{"formula": "otherwise clean Si(001)-2×1, strained by +3.0% in its plane", "case": "reaction GeH3* → GeH2* + H* (decomposition of an adsorbed fragment; the group's H moves to a surface Si atom that is two bonds from its site, and its Ge atom bonds to a surface Si atom that is bonded to its site) at the two atoms of one dimer (Si-GeH3 and Si-H), 2.51 nm² cell", "xc": "transition-state theory on RPBE//r²SCAN+rVV10", "remark": "r2SCAN+rVV10 missed its lab check on barriers; a bare dimer is flat rather than buckled in some state; on this stretched face a flat dimer may be lower; the path was followed in a higher electronic state", "log10 of the rate constant of crossing the barrier in s⁻¹ (400 °C)": 7.2, "log10 of the rate constant of crossing the barrier in s⁻¹ (600 °C)": 8.3, "log10 of the rate constant of crossing the barrier in s⁻¹ (800 °C)": 9.1, "log10 of the rate constant of crossing the barrier in s⁻¹ (1000 °C)": 9.6}
{"formula": "hydroxylated (101) surface of α-cristobalite SiO2, 4.9 OH nm⁻², all single silanols", "case": "reaction O-Hf(C5H5)(NMe2)2* + O3 → O-Hf(NMe2)2(C5H5O3)* (oxidant's insertion; following O-H* + HfCp(NMe2)3 → O-Hf(C5H5)(NMe2)2* + HNMe2; the grafted Hf is bonded to one O of the surface), 1.63 nm² cell", "xc": "transition-state theory on rev-vdW-DF2//r²SCAN+rVV10", "remark": "not checked against measurements; a lower path may exist; a spin crossing wasn't calculated; an electron probably moves on adsorption; its electronic state is in doubt; one determinant describes ozone poorly; the surface has already gained unpaired spins", "log10 of the rate constant of crossing the barrier in s⁻¹ (from the adsorbed state, 100 °C)": 6.4, "log10 of the rate constant of crossing the barrier in s⁻¹ (from the adsorbed state, 200 °C)": 7.5, "log10 of the rate constant of crossing the barrier in s⁻¹ (from the adsorbed state, 300 °C)": 8.2, "log10 of the rate constant of crossing the barrier in s⁻¹ (from the adsorbed state, 400 °C)": 8.7}
{"formula": "otherwise clean Si(001)-2×1, with its top three layers of Ge", "case": "reaction H* + H* → H2(g) (recombinative desorption) at the two atoms of one dimer (Ge-H and Ge-H), 2.36 nm² cell", "xc": "transition-state theory on RPBE//r²SCAN+rVV10", "remark": "r2SCAN+rVV10 missed its lab check on barriers; a higher saddle may lie on the way; other bonds change too; the surface rearranged as it relaxed", "log10 of the rate constant of crossing the barrier in s⁻¹ (400 °C)": 1.2, "log10 of the rate constant of crossing the barrier in s⁻¹ (600 °C)": 4.1, "log10 of the rate constant of crossing the barrier in s⁻¹ (800 °C)": 5.9, "log10 of the rate constant of crossing the barrier in s⁻¹ (1000 °C)": 7.1}
{"formula": "Cl-terminated Ge(100)-(2×1), one Cl per dimer atom", "case": "etch step (*Ge)2GeCl2 → the surface without it + GeCl2(g) (GeCl2 leaving; once the site has reacted with 1 HCl), 1.28 nm² cell", "xc": "transition-state theory on RPBE//r²SCAN+rVV10", "remark": "r2SCAN+rVV10 missed its lab check on barriers; a lower path may exist; includes the strain of a crowded layer; the products lie above the transition state", "log10 of the rate constant of crossing the barrier in s⁻¹ (25 °C)": 6.2, "log10 of the rate constant of crossing the barrier in s⁻¹ (250 °C)": 9.8, "log10 of the rate constant of crossing the barrier in s⁻¹ (600 °C)": 11.7}